First-principles data

rev-vdW-DF2 on r2SCAN+rVV10 geometries predicts that one Kr atom in SiO2 glass (at one supercell's bottleneck, ringed by 7 Si and 7 O atoms and centred 2.19 Å from the nearest atom of the empty host, with a closest Kr–O contact of 2.63 Å) (remark: not checked against measurements; a learned potential made the glass) has a barrier to permeation (highest point of the easiest path through the glass, relative to the free gas) of 1.76 eV and a barrier to diffusion (highest point of the easiest path through the glass, relative to the lowest site) of 1.87 eV.